Computed values

crystal	space group	case	method	remark	result
Sr2MnO3	Immm, No. 71	uniaxial strain ∥ [010]: +1%	PBEsol	without LO-TO splitting	top zone-centre optical mode 519 cm-1
HgZn3S3Se	R3m, No. 160	-	HSE06	-	softest optical mode frequency at q = 0 (negative if unstable) 31.10 cm-1
ZnAlPS	R3m, No. 160	(10-10)-plane biaxial strain: +1%	PET-MAD-S 1.6 (machine-learned potential)	-	ΔE vs. the undeformed cell 2.047 meV/atom; average in-plane stress (σxx + σyy)/2 (tensile > 0) 1.547 GPa
ordered MgSe0.5Te0.5	P4/mmm, No. 123	-	LDA	without LO-TO splitting	top zone-centre optical mode 257 cm-1